Computed values

| crystal | symmetry | case | functional | result |
|---|---|---|---|---|
| Ti₄Ru₅Ni | P4/mmm | (110) in-plane biaxial strain of -1% | PET-OMat-S (machine-learned potential) | strain energy 3.288 meV atom⁻¹; ⟨σ_∥⟩ (tension positive) -3.809 GPa |
| Ga3AlN4 | P-43m | +0.5% uniaxial strain along [111] | GFN1-xTB (tight binding) | strain energy 0.167 meV atom⁻¹; uniaxial stress (tension positive) 0.834 GPa |
| MnFe₃Ni₁₂ | P4/mmm | (001) in-plane biaxial strain of +1.6%, no out-of-plane cell relaxation | SevenNet-0 (machine-learned potential) | strain energy 6.842 meV atom⁻¹; ⟨σ_∥⟩ (tension positive) 5.990 GPa |
| Mg4TiSnO8 | F-43m | +1.5% shear strain between [110] and [001] | rigid-ion Morse (force field) | strain energy 0.702 meV atom⁻¹; shear stress 1.340 GPa |
| Cd2HgS3 | I-4m2 | +2% biaxial strain in the (001) plane | PET-OMat-S+D3(BJ) (machine-learned potential) | strain energy 2.526 meV atom⁻¹; ⟨σ_∥⟩ (tension positive) 0.766 GPa |
| hexagonal indium mononitride | - | (11-20) in-plane biaxial strain of -2.25%, no out-of-plane cell relaxation | PW91 | strain energy 15.11 meV atom⁻¹; ⟨σ_∥⟩ (tension positive) -6.907 GPa |
| Pt₃NiSi₄ | Pm | (001) in-plane biaxial strain of -1% | MACE-MPA-0 (machine-learned potential) | strain energy 2.259 meV atom⁻¹; ⟨σ_∥⟩ (tension positive) -2.531 GPa |
| CsCdF₂I | Pmmm | (001) in-plane biaxial strain of +1% | PET-OMat-S (machine-learned potential) | strain energy 1.008 meV atom⁻¹; ⟨σ_∥⟩ (tension positive) 0.570 GPa |
| MgSnSeTe | P4/mmm | +0.75% uniaxial strain parallel to [110] | PET-OMat-S (machine-learned potential) | strain energy 0.474 meV atom⁻¹; uniaxial stress (tension positive) 0.741 GPa |
| BaTiO₃ (barium metatitanate) | I4/m | (001) in-plane biaxial strain of +1% | DFT (PBE) | strain energy 0.673 meV atom⁻¹; ⟨σ_∥⟩ (tension positive) 0.892 GPa |
| Ga2AlSb3 | I-4m2 | -3% biaxial strain in the (001) plane, other dimensions held | MACE-MPA-0 (machine-learned potential) | strain energy 20.30 meV atom⁻¹; ⟨σ_∥⟩ (tension positive) -3.892 GPa |
| HfZrS4 | P-3m1 | +1.6% biaxial strain in the (0001) plane | MACE-MPA-0+D3(BJ) (machine-learned potential) | strain energy 6.106 meV atom⁻¹; ⟨σ_∥⟩ (tension positive) 2.687 GPa |